r²SCAN+rVV10 with HSE06 band edges run on AlAs4In3 (P-43m), F_i defect, an ordered alloy (remark: a lower state may be missing; a charge may not be stable; a further charge may be stable) finished: maximum stable charge state, q_max = 1 e, lowest stable charge state = -1 e
r²SCAN run on Pb in place of Al at a Σ5 symmetric tilt grain boundary in FCC Al (boundary plane (210), tilt axis [001]), one Pb atom per 0.18 nm² of boundary, pulled along its normal at 0 K with the lateral lattice held, 32-site bicrystal 4.0 Å across at its narrowest with boundaries 15 Å apart, strain counted from the clean bicrystal's length (remark: not fully relaxed) finished: largest void radius r_void to the nearest atomic center at ε = 21% = 3.4 Å, largest lateral slip between neighbouring atoms (at 21% strain) = 2.7 Å
rev-vdW-DF2//r²SCAN+rVV10 run on bare C54-phase TiSi2(001), tetrakis(ethylmethylamido)hafnium adsorbed, 1.57 nm² cell (remark: not checked against measurements; includes a rearrangement of the surface; the slab has a lower form) finished: non-dissociative adsorption energy (negative if bound) = -3.01 eV
HSE06 on r²SCAN geometries run on InGaZnO4 (amorphous), O atom (bonded to 2 In, 1 Ga and 1 Zn; 3.27 Å from the defect) at an O vacancy (charge 0; the missing O was bonded to 2 In and 1 Zn; nearest metals In at 1.8 Å, In at 1.8 Å, Zn at 2.9 Å, Zn at 3.4 Å and Ga at 3.6 Å) (remark: such values missed their lab check; a learned potential made the glass) finished: C_Q(¹⁷O) = -3.53 MHz
HSE06 run on baddeleyite-type hafnium dioxide, C_O–N_O center, charge 0, spin 1/2, on the O site with 4 Hf at a mean 2.20 Å and the O site with 3 Hf at a mean 2.08 Å, about C1 symmetry, nucleus: N with 1 C at 1.46 Å and 4 Hf at 2.09 to 2.55 Å, part of the defect, 1.46 Å from the atom with the most spin (remark: this charge is never the stable one) finished: spin-up minus spin-down p occupation in the atom's PAW sphere = 0.086 electrons
r²SCAN run on amorphous ternary oxide containing indium and gallium in a mole ratio of 1 to 2, Ga atom (neighbours O at 1.81, 1.81 and 1.83 Å; nearest metal Ga at 2.76 Å; 2.3 Å from the defect) at an O vacancy (charge +1; the missing O was bonded to 4 Ga; nearest metals Ga at 1.9 Å, Ga at 2.3 Å, Ga at 2.3 Å, Ga at 2.4 Å and Ga at 3.2 Å) (remark: a learned potential made the glass; this form is never the stable one in HSE06) finished: Ns↑ − Ns↓ in the atom's PAW sphere = 0.006 electrons, on-site p spin magnetisation within the PAW radius = 0.035 electrons, local d spin magnetization in the PAW sphere = 0.023 electrons
r²SCAN+rVV10 run on clean (111) facet of Cu, inhibitor layer of benzoic acid (bound by PhCOOH → C7H5O2* + ½ H2), 1.48 nm² cell (remark: this method missed its lab check on layers' densities and losses) finished: incremental reaction energy per molecule from 0 to 0.7 molecules per nm² = -0.91 eV, incremental reaction energy per molecule from 0.7 to 1.3 molecules per nm² = -1.12 eV, incremental reaction energy per molecule from 1.3 to 2 molecules per nm² = -1.14 eV, incremental reaction energy per molecule from 2 to 2.7 molecules per nm² = -1.20 eV, incremental reaction energy per molecule from 2.7 to 3.4 molecules per nm² = -1.29 eV, incremental reaction energy per molecule from 3.4 to 4 molecules per nm² = -1.42 eV
scalar-relativistic ωB97M-V run on pair of neutral H and Ga atoms in vacuum, lowest electronic state found, relative to the separate atoms (remark: not checked against measurements) finished: interaction potential at an internuclear distance of 0.25 Å = 414.2 eV, interaction potential at an internuclear distance of 0.3 Å = 267.1 eV, interaction potential at an internuclear distance of 0.35 Å = 179.9 eV, interaction potential at an internuclear distance of 0.4 Å = 126.1 eV, interaction potential at an internuclear distance of 0.45 Å = 91.47 eV, interaction potential at an internuclear distance of 0.5 Å = 68.22 eV
HSE06 run on oxygen vacancy in amorphous In–Zn–O (In:Zn = 1:1), mean over 4 sites with 2 In + 2 Zn around the O site (remark: a learned potential made the glass; not checked against measurements; the RPA puts such levels lower in energy; leaves out sites that trap nothing; some of its traps are shallow in r2SCAN, and may ionise in a larger cell) finished: Ec − ε(2+/0) = -0.39 eV, (+2/0) charge transition level below the conduction band minimum, after any downhill hop in each charge state = -0.42 eV
r²SCAN+rVV10 run on atomic H adsorbed on hydroxylated β-Ga2O3(010), with 5.8 terminal OH and 5.8 bridging OH per nm², coverage 0.73 per nm² (remark: not checked against measurements; a self-trapped state could be lower; the gap nearly closes, so it's sensitive to the cell and method) finished: adsorption energy, defined as E(adsorbate/surface) − E(surface) − E(free adsorbate) = -1.40 eV, adsorption energy relative to ½ H2 = 0.94 eV
CCSD(T)//ωB97X-D3(BJ) run on F atom loss from gaseous OsOF3 to form OsOF2 (remark: not checked against measurements; some of this molecule's thresholds have a large triples correction) finished: bond dissociation energy at 0 K = 3.51 eV
ωB97M-V/SMD//B3LYP-D4 run on wet-etch step in which aqueous F⁻ breaks the Si-O bond of the SiO2 cluster model SiF3-OSiF3, 3 further explicit waters, etchant at 1 mol/L, associative path (remark: this method missed its lab check) finished: Gibbs free energy of the first intermediate (adduct) relative to the separated reactants at 25 °C = -52.0 kJ/mol, ΔG‡(TS2) with respect to the separated reactants for Si–O bond formation at 25 °C = -39.7 kJ/mol, relative free energy at 25 °C of the adduct formed as the second intermediate, with the sum of the isolated reactants set to zero = -64.4 kJ/mol, TS3 free energy relative to infinitely separated reactants (Si–O scission with 3 H transfers, T = 25 °C) = -23.3 kJ/mol, ΔG of the product complex vs. separated reactants (25 °C) = -49.8 kJ/mol
rev-vdW-DF2 run on RuCl2(CO)2 adsorbed on Ru(0001) precovered with 5.9 Cl per nm², 1.02 nm² cell finished: net atoms-in-molecules (AIM) charge of the adsorbate = -0.57 e, ΔΦ_ads = 0.40 eV, ω_max of the adsorbate (harmonic) = 1995 cm-1
r²SCAN run on SiO2 (silicon dioxide) (P3_121), α-quartz structure, in shear on (0001) along [-12-10], other stresses relaxed (remark: the indices depend on the axes' setting, which may be turned 180° about c from the usual one) finished: minimum acoustic wave modulus ρv_min² (7% shear strain) = 25.0 GPa, minimum acoustic wave modulus ρv_min² (10.5% shear strain) = 20.5 GPa
HSE06 run on elemental silicon-I, Ge_Si–V_Si center, charge -1, spin 3/2, about C3v symmetry, nucleus: Si with 4 Si at 2.36 to 2.37 Å, 2.37 Å from the atom with the most spin, mean of 3 alike (remark: the ground state is unsure) finished: Voronoi spin population of the atom = 0.045 electrons, Ns↑ − Ns↓ in the atom's PAW sphere = 0.002 electrons, spin-up minus spin-down p occupation in the atom's PAW sphere = 0.010 electrons, d-projected spin magnetization within the atom's PAW sphere = 0.004 electrons
transition-state theory on optB88-vdW//r²SCAN+rVV10 run on clean (110) facet of Mo, reaction MoOCl4 → MoOCl3* + Cl* at a full inhibitor layer of 3-hexyne (bound by hexyne → C6H9* + ½ H2; 3.3 per nm²), less one molecule per cell,, 1.54 nm² cell, gas at 10 Pa (remark: not checked against measurements; an upper limit; with estimated vibrations) finished: log10 of the reaction probability at 400 °C = 0.0
LC-ωPBE-D3(BJ)/SMD//B3LYP-D4 run on the aqueous cleavage of the Ge-H bond of GeH(SiH3)(OH)-H (a cluster model of SiGe) by HF, 3 further explicit waters, etchant at 1 mol/L, an alternative to the lowest path found, direct path with no adduct (remark: this method missed its lab check; ωB97M-V's barriers for Ge and SiGe are far above those from measured etch rates) finished: Gibbs free energy of activation ΔG‡ at 25 °C for the greatest climb from the reactants or any previously reached minimum = 134.1 kJ/mol
RPBE//r²SCAN+rVV10 run on clean (110) facet of W, trichloro(cyclopentadienyl)hafnium adsorbed, 1.13 nm² cell (remark: not checked against measurements; the adsorbed molecule has a nearly broken bond) finished: non-dissociative adsorption energy (negative if bound) = -0.76 eV
r²SCAN+rVV10 run on a free-standing (010) film of 6 cation layers cut from monoclinic (P21/c) ZrO2, with 1 HF taken up on each face per 27 Å² cell (remark: not checked against measurements) finished: bond length averaged over cation layer 1 as counted from each of the two surfaces = 2.117 Å, bond length averaged over cation layer 2 as counted from each of the two surfaces = 2.141 Å, bond length averaged over cation layer 3 as counted from each of the two surfaces = 2.144 Å
rev-vdW-DF2 run on N2O* on Rh(111) finished: ZPE change on adsorption = -0.01 eV, net atoms-in-molecules (AIM) charge of the adsorbate = -0.63 e, ΔΦ_ads at an area of 1.01 nm² per adsorbate = 0.37 eV, ω_max of the adsorbate (harmonic) = 1455 cm-1
optB88-vdW//rev-vdW-DF2 run on dissociation of Al(acac)* into Al* and acac* on Ir(111), acac: acetylacetonate (remark: the same calculation in rev-vdW-DF2 missed its lab check; DFT didn't follow the whole path) finished: transition-state energy relative to the adsorbed reactant = 2.15 eV
PBEsol + Boltzmann transport run on damiaoite (In2Pt) (remark: the same calculation in r2SCAN missed its lab check) finished: intrinsic (phonon-limited) resistivity ρ at 295 K = 5.57 μΩ cm, intrinsic (phonon-limited) resistivity ρ at 373 K = 7.10 μΩ cm, intrinsic (phonon-limited) resistivity ρ at 673 K = 12.9 μΩ cm
r²SCAN + dilute-defect thermodynamics run on Os2Al3 (I4/mmm), 0.2 at.% excess Os (remark: this method missed its lab check on diffusion in compounds; a lower path may exist; uses lower magnetic states in which it wasn't relaxed) finished: effective activation energy for diffusion along c via the Al antisite-vacancy pair at 300 °C (formation + migration) = 8.00 eV, effective activation energy for diffusion along c via the Os antisite-vacancy pair at 300 °C (formation + migration) = 4.65 eV, effective activation energy for divacancy-mediated diffusion along the c axis at 300 °C (formation + migration) = 7.46 eV, effective activation energy of Al interstitial diffusion along the c axis at 300 °C (formation + migration) = 7.87 eV, effective activation energy of Os interstitial diffusion along the c axis at 300 °C (formation + migration) = 6.89 eV
LDA run on monoclinic (P21/c) HfO2 with Y on 12.5% of the cation sites and compensating vacancies on 3.12% of the O sites, with the dopants clustered on neighbouring sites, stress-free, Hf28Y4O62 cell finished: mean static dielectric constant at fixed strain = 16.8, minimum principal value of the static relative permittivity tensor at fixed strain = 14.5, middle eigenvalue of the static dielectric tensor at fixed strain = 17.2, maximum principal static dielectric constant, strain-clamped = 18.9